First-principles data

Formula & Space group & System & Theory & Theoretical difference between the lowest direct and fundamental band gaps (E_dir − Eg) [eV] & n-side electron DOS mass [mₑ] \\
\hline
Mg2SnGeN4 & Pmn21 & plane: (1 0 0), donors: 10, acceptors: 10, bias: 0.6, permittivity: 11.7 & HSE06 with spin-orbit coupling & 0.00 & 0.24 \\
chalcopyrite copper aluminum diselenide & - & donors: 5, acceptors: 5, bias: 0.3, share: 33 & HSE06's form (at 33% exact exchange) with spin-orbit coupling & 0.00 & 0.19 \\
Ga4GeSb2Te & I-42m & donors: 5, acceptors: 5, bias: 0.3 & HSE06 with spin-orbit coupling & 0.00 & 0.23 \\
InAsSe & Cmc2_1, orthorhombic & donors: 5, acceptors: 5, bias: 0.3 & HSE06 with spin-orbit coupling & 0.12 & 0.81 \\